Calculated properties

- CoGeS (space group P21/c), (001) surface, ending in Ge over S: r²SCAN surface formation energy 1.07 J/m²
- antiperovskite Sc3InN (space group Pm-3m), (111) surface, ending in half a plane of N over Sc3In: r²SCAN surface formation energy 1.80 J/m²
- ScRhAu<sub>2</sub>(100) surface (space group P4/mmm), half a plane of RhAu termination above ScAu: r²SCAN surface formation energy 1.78 J/m²
- HfZrN2 (space group P63/mmc), (10-11) surface, ending in half a plane of Hf over Zr: r²SCAN surface formation energy 2.35 J/m²
- Zr<sub>2</sub>Se(010) surface (space group Pnnm), Zr termination above ZrSe: r²SCAN surface formation energy 1.37 J/m²
- Sr3Mg2In (space group P-3m1), (11-20) surface, ending in Sr3Mg2In over Sr3Mg2In: r²SCAN surface formation energy 0.54 J/m²
- La<sub>21</sub>Mn<sub>8</sub>C<sub>12</sub>Sb<sub>7</sub>(110) surface (space group Fm-3m), 2 Sb termination above 2 La and 4 La: r²SCAN surface formation energy 1.01 J/m²
- CaGa<sub>2</sub>O<sub>4</sub>(100) surface (space group Pna2<sub>1</sub>), 3 O termination above CaO: r²SCAN surface formation energy 1.41 J/m²
- Y3Zn9Al2 (space group Immm), (100) surface, ending in Y3Zn9Al2 over Y3Zn9Al2: r²SCAN surface formation energy 1.35 J/m²
- PuOsB4 (space group Cmmm), (110) surface, ending in 2 B over Pu: r²SCAN surface formation energy 2.86 J/m²
- Ca<sub>3</sub>Zn<sub>2</sub>Sn<sub>4</sub>(001) surface (space group C2/m), ZnSn termination above Ca: r²SCAN surface formation energy 0.76 J/m²
- Ba<sub>2</sub>Cu(PO<sub>4</sub>)<sub>2</sub>(20-1) surface (space group C2/m), Ba termination above O: r²SCAN surface formation energy 0.55 J/m²
- IrIn<sub>2</sub>(011) surface (space group Fddd), In termination above Ir: r²SCAN surface formation energy 0.85 J/m²
- Zn<sub>3</sub>Te<sub>2</sub>Se(010) surface (space group Cc), Zn<sub>2</sub>TeSe termination above Zn: r2SCAN+rVV10 surface formation energy 0.48 J/m²
- MgNb<sub>2</sub>O<sub>4</sub>(110) surface (space group Pbcm), Nb<sub>2</sub>O termination above 3 O: r²SCAN surface formation energy 1.91 J/m²
- BaCu<sub>2</sub>Ge<sub>2</sub>O<sub>7</sub>(011) surface (space group Pnma), half a plane of O termination above half a plane of O and Ge: r²SCAN surface formation energy 0.90 J/m²
- Ni<sub>5</sub>Zn<sub>2</sub>Al(114) surface (space group I4/mmm), Ni<sub>5</sub>Zn<sub>2</sub>Al termination above Ni<sub>5</sub>Zn<sub>2</sub>Al: r²SCAN surface formation energy 1.85 J/m²
- Ba<sub>2</sub>ZrTaO<sub>6</sub>(110) surface (space group Fm-3m), half a plane of O termination above Ba<sub>2</sub>ZrTaO<sub>2</sub>: r²SCAN surface formation energy 1.45 J/m²
- Y2CuFeO6 (space group P21/c), (11-3) surface, ending in O over 3 O: r2SCAN+U surface formation energy 1.38 J/m²
- Ag<sub>2</sub>PtF<sub>6</sub>(01-12) surface (space group R-3), F termination above Ag: r2SCAN+rVV10 surface formation energy 0.40 J/m²
- Hf6CoGa2 (space group P-62m), (10-10) surface, ending in Hf over Ga: r²SCAN surface formation energy 1.95 J/m²
- C11b Ti<sub>2</sub>Pd(101) surface, Ti termination above Pd: r²SCAN surface formation energy 2.21 J/m²
- HoB6 (space group Pm-3m), (110) surface, ending in half a plane of HoB2 over 2 B: r²SCAN surface formation energy 1.62 J/m²
- C<sub>20</sub>H<sub>24</sub>N<sub>2</sub>O<sub>14</sub>Rb<sub>2</sub>(001) surface (space group P-1), H termination above HO<sub>2</sub>: r2SCAN+rVV10 surface formation energy 0.27 J/m²